fcc Al(100) on an orthorhombic Ag2BaSnSe4(010) substrate; r²SCAN+rVV10 (remark: this method failed a lab check: work of separation); work of separation 0.937 J m⁻²